We ran HSE on the C–Si complex (C<sub>O</sub>–Si<sub>Hf</sub>) in monoclinic hafnium(IV) oxide (No. 14) (O site in a shell of 3 Hf, mean radius 2.08 Å, charge states +3 and +2 with net moments of 1 μB and 0 μB respectively) (remark: it has rearranged away from the named sites; the host also self-traps holes; such energies were too low in their lab check) and found that its vertical photoluminescence energy for hole capture at charge +2 is 1.20 eV and its vertical optical transition energy for hole ionization at q = +3 is 4.05 eV.
When Si–O bond breaking mediated by two HF in the SiO<sub>2</sub> model compound Si(OH)<sub>2</sub>F-OSiH<sub>3</sub> in water (3 additional explicit waters, 1 M preassociated etchant, second alternative path, associative mechanism) is calculated with ωB97M-V/C-PCM//B3LYP-D4 (remark: this method missed its lab check), the activation free energy at 25 °C (largest rise from the reactants or any earlier minimum) is 58.6 kJ/mol.
When one H atom on freestanding h-BN monolayer with a 4-atom nanopore (one N and its 3 nearest neighbours missing) (landing-site geometry) is calculated with r2SCAN+rVV10 (remark: bonds of the sheet break open), the distance from the midplane of the sheet is 0.11 Å, the AIM atomic charge q(H) is 0.47 e, the local magnetic moment of H (PAW sphere) is 0.01 μ_B, the nearest-neighbour H(guest)–N(sheet) separation is 1.02 Å, the largest atomic shift in the 2D host lattice is 0.54 Å and the net spin magnetisation is 1 μ_B.
When a Pd dopant on a Mg site in B1 magnesium monoxide (net magnetization 1 μB (q = +1), 2 μB (q = 0)) is calculated with HISS (remark: such values missed their lab check), the photon energy of vertical emission on electron capture at charge +1, if radiative is 3.49 eV, the vertical photoionization energy for electron emission from charge state 0 is 6.74 eV, the vertical photoluminescence energy for hole capture at charge 0 is 1.07 eV and the vertical optical transition energy for hole ionization at q = +1 is 4.32 eV.
When an In atom (bonded to 5 O at 2.08 to 2.34 Å) in amorphous In-Zn-O with In:Zn = 5:1 (sample 6, generated by quenching, no defect introduced) is calculated with r2SCAN with semicore states (remark: such values missed their lab check, which had only other elements; a learned potential made the glass), the C_Q (e²qQ/h) of ¹¹⁵In is 164 MHz.
We ran r2SCAN on HSE06 geometries on C on O's site next to Si on Hf's site in HfZrO4 (Pc) (polar orthorhombic phase, Hf and Zr in alternate (001) planes, charge +1, spin 1/2, on the O site with 2 Hf and 1 Zr at a mean 2.11 Å, about C1 symmetry, nucleus: Hf with 7 O at 2.09 to 2.24 Å, 3.11 Å from the atom with the most spin) (remark: the isotropic part lacks core polarization) and found that its Hf-177 isotropic HFCC is 24.4 MHz and its ¹⁷⁷Hf dipolar HFC A<sub>dip</sub> (A∥ = A<sub>iso</sub> + 2A_dip) is 1.18 MHz.
When an O atom (bonded to 2 In and 1 Ga; 3.65 Å from the defect) at an O vacancy (charge +2; the missing O was bonded to 2 In and 1 Ga; nearest metals In at 1.4 Å, In at 2.5 Å, Zn at 2.9 Å, Ga at 3.0 Å and Zn at 3.3 Å) in a-InGaZnO (In:Ga:Zn = 5:1:3) is calculated with HSE06 on r2SCAN geometries (remark: such values missed their lab check; a learned potential made the glass; includes a lasting rearrangement of the glass), the electric quadrupole coupling constant C_Q of the O-17 nucleus is -2.99 MHz.
When K_Sr–V_O co-doped perovskite SrZrO<sub>3</sub> (2 K_Sr and 1 V_O in 8 formula units) (unstressed, most stable arrangement identified, Pm space group) is calculated with r2SCAN+rVV10 (remark: not checked against measurements), the fractional contribution of oxygen to the valence band edge is 0.98, the relative contribution of Zr orbitals to the CB edge is 0.50, the relative contribution of O orbitals to the CB edge is 0.30 and the relative contribution of Sr orbitals to the CB edge is 0.17.
We ran HSE on the Ag–In complex (Ag<sub>Zn</sub>–In<sub>Zn</sub>) in wurtzite zinc monoxide (No. 186) (charge +1, spin 1/2, about C1 symmetry, nucleus: Ag with 4 O at 2.06 to 2.38 Å, part of the defect and with the most spin) (remark: transition-metal guests' couplings missed their lab check; the orbital term is left out, and may be large) and found that its principal value of A(¹⁰⁷Ag) closest to zero is 8.56 MHz, its ¹⁰⁷Ag A-tensor principal component (second largest in magnitude) is 46.9 MHz, its largest-magnitude principal value of the ¹⁰⁷Ag hyperfine tensor is 106 MHz and its A<sub>iso</sub>,cp(¹⁰⁷Ag) is 16.3 MHz.
We ran HSE on the F–Zr complex (F<sub>O</sub>–Zr<sub>Al</sub>) in sapphire (aluminum(III) oxide) (charge +1, spin 1/2, about C1 symmetry, nucleus: O with 4 Al at 1.89 to 2.02 Å, 3.04 Å from the atom with the most spin) and found that its net p-electron spin within the atom's projector augmented-wave sphere is 0.004 electrons.
We ran PBEsol on r2SCAN+rVV10 geometries on a polar Pca2_1 Hf<sub>0.5</sub>Zr<sub>0.5</sub>O<sub>2</sub>(001) slab between the O faces of two RuO<sub>2</sub>(100) electrodes shorted together (8 cation planes thick, ordered alloy, rutile RuO2 strained to fit the film, abrupt single-domain model, polarization counted from cubic fluorite, with 1/2 O added and 1/2 H added for each outermost cation at its top interface, polarized away from the top interface) (remark: not checked against measurements; sensitive to spin; the film became distorted at an interface; sensitive to spin in the reference capacitor; the reference film became distorted at an interface) and found that its electron barrier shift ΔΦ<sub>e</sub> at the upper interface (nonstoichiometric minus stoichiometric) is 0.11 eV.
When the band of the antisymmetric deformation of CH3 bonded to Ru and Si (mixed with the antisymmetric deformation of CH3 bonded to Si; the higher in wavenumber of 2 such; 2 modes per cell) at the reacting site after the step SiHMe3 → SiMe3* + H* on bare Ru(0001) (1.0 nm² cell) is calculated with rev-vdW-DF2 (remark: such values missed their lab check in r2SCAN+rVV10; the product may have lower forms), the mean harmonic wavenumber weighted by IR intensity is 1388 1/cm.
When Br hopping between interstitial positions in cubic trimolybdenum silicide (No. 223) is calculated with RPBE on rescaled r2SCAN geometries (remark: not checked against measurements; the small cell strains the interstitial, raising its energy; the small cell strains the saddle, raising its energy), the activation barrier for 3D migration neglecting zero-point vibrational energy is 0.11 eV and the 3D diffusion barrier with r2SCAN zero-point correction is 0.10 eV.
When an interstitial Fe atom in 4H-carborundum (4H polytype, charge -2, atom: Si with 4 C at 1.88 to 1.95 Å and 1 Fe at 2.21 Å, 2.2 Å from the defect) is calculated with PBEsol ΔSCF on r2SCAN geometries (remark: such values missed their lab check; the frozen core may make Si's shifts 10 to 20% too large), the Si 2p core-level shift relative to the same site in the perfect crystal is -1.08 eV and the Si 2p binding energy minus its site-averaged value in the defect-free lattice is -1.06 eV.
We ran HISS on a Si vacancy with added 3 H near the interface of SiO2 on 4H-SiC(11-20) (2.3 Å deep in the 4H-SiC, measured from interface 1) (remark: one site in one model; the defect moves or rebonds away from this site; a broken-symmetry spin state; not checked against measurements) and found that its −ΔE for the capture of 3 free H atoms, with q = 0 before and after capture is 11.46 eV.
We ran ωB97M-V/SMD//B3LYP-D4 with no outer waters on the aqueous conversion of [Sc(C4H3O6)(H2O)4] (distorted capped trigonal prismatic, singlet, ligand bound by 1 alcohol O and 2 carboxyl O, protonated at alcohol O) to [Sc(C4H4O6)(OH)(H2O)3] (octahedral, singlet, ligand bound by 2 carboxyl O, protonated at alcohol O ×2) (balanced by liquid water; ligand, in any protonation state: L-tartrate) (remark: not checked against measurements) and found that its standard-state Gibbs free energy change (25 °C) is 17.4 kJ/mol.